compound, space group, case, theory, remark, result
P3Ti4, I-43d, "(110)-oriented surface, terminated by a half-occupied layer of P over TiP", r2SCAN, -, surface energy 1.8 J/m²
cinnabar (HgS), -, "(10-10)-oriented surface, terminated by a half-occupied layer of S over Hg", r²SCAN+rVV10, -, tensile surface stress averaged over directions 0.1 N/m
Fe6Si, R-3m, "(10-11)-oriented surface, terminated by a half-occupied layer of Si over Fe", r2SCAN, -, moment within spheres of topmost atoms (Fe) 3.01 μB
FeO6TaTi, P42nm, "(100)-oriented surface, terminated by 3 O over FeTiTa", r²SCAN+U, -, filled surface states above valence top 0.18 eV; tensile surface stress averaged over directions 0.3 N/m
baddeleyite (O2Zr), -, O-site F paired with F at an interstitial site, HSE06, F_O–F_i can rearrange into a lower defect; shallow levels aren't counted, lowest stable charge -1 e
Sc2S3, P-1, self-trapped electron, r2SCAN, no self-trapped carrier was found, trapping energy 0.00 eV
CaO9V4, P4/n, "(001)-oriented surface, terminated by Ca over 4 O and 4 V, from the bulk band edges", r²SCAN+U, -, ionization energy 4.3 eV
cubic O3Sc2, Ia-3, Sc-site Si paired with H at an interstitial site, HSE06, -, transition level above valence band (+2/0) 3.72 eV; transition level below conduction band (+2/0) 1.97 eV; transition level above valence band (0/-2) 5.45 eV; transition level below conduction band (0/-2) 0.24 eV
Gd0.25Ca0.75TiO3, Pnma, randomly substituted solid solution, r²SCAN+U, -, mean nearest neighbour distances (Gd–O) 2.46 Å; mean nearest neighbour distances (Ca–O) 2.51 Å
half-Heusler HfNiSn, F-43m, "Sn-site C, in the growth that favours it most", r²SCAN with HSE06 band edges, -, formation energy with Fermi level in mid gap 5.16 eV
Ba3O9TiZr2, P-3m1, "(10-10)-oriented surface, terminated by a half-occupied layer of O over BaTiO, from the bulk band edges", r2SCAN, -, electron affinity 3.1 eV
BaO5PtSm2, P4/mbm, "(100)-oriented surface, terminated by Sm over 2 O", r2SCAN, "The ionisation energy lies outside the usual range, so it may be wrong; 4f levels left out", empty surface states below conduction bottom 2.28 eV; tensile surface stress averaged over directions 0.4 N/m
CaO11Ti5, Pnma, "(100)-oriented surface, terminated by 2 O over 2 Ti and 3 O, from the bulk band edges", HSE06, -, ionization energy 7.4 eV
Rb2H4TeO6, C2/c, -, r²SCAN+rVV10, -, exfoliation energy 41.5 meV/Å²; exfoliation energy 128 meV/atom; exfoliation energy without relaxing the layer 59.4 meV/Å²; layer ionisation energy 5.62 eV
S4Se2W3, P3m1, "(0001)-oriented surface, terminated by S over W, S and Se, from the bulk band edges", r²SCAN+rVV10, -, electron affinity 4.3 eV
La4O7S3Si2, I41/amd, "S monovacancy, site 4a at 0 0.75 0.12", r²SCAN with HSE06 band edges, further charges may be stable, transition level above valence band (+2/+1) 2.50 eV; transition level below conduction band (+2/+1) 1.24 eV; transition level above valence band (+1/0) 3.31 eV; transition level below conduction band (+1/0) 0.43 eV
Y3As2Te, P-3m1, "(10-12) surface, ending in Y over YAs2Te", r²SCAN+rVV10, -, work function 3.1 eV
AsSbSe2Te, R3m, "As-on-Sb antisite, in the growth that favours it most", r²SCAN+rVV10 with HSE06 band edges, -, formation energy with Fermi level at valence band top (charge 0) 0.10 eV
Ru2Ge3, Pbcn, -, r²SCAN with HSE06 band edges, -, p type limit above valence band -0.46 eV; n type limit below conduction band 0.06 eV
S3SbTl3, R3m, S-site Br, DD-RSH-CAM, further charges may be stable, transition level above valence band (+1/0) 1.62 eV; transition level below conduction band (+1/0) 0.36 eV
Mg2Ga5, I4/mmm, "(110) surface, ending in Mg over 4 Ga", r2SCAN, -, outer atoms move out from slab middle (Mg) 0.03 Å
HgMgS4Zn2, I-42m, S monovacancy, r²SCAN with HSE06 band edges, -, transition level above valence band (+2/0) 1.07 eV; transition level below conduction band (+2/0) 1.60 eV
Zr3GeO8, I-42m, "interstitial H, in the growth that favours it most", r²SCAN with HSE06 band edges, -, formation energy with Fermi level in mid gap 1.11 eV
alpha-Al2O3, -, "O-site Cl, in the growth that favours it most", r²SCAN with HSE06 band edges, further charges may be stable, formation energy with Fermi level at valence band top (charge +1) -0.94 eV; formation energy with Fermi level at valence band top (charge -1) 15.20 eV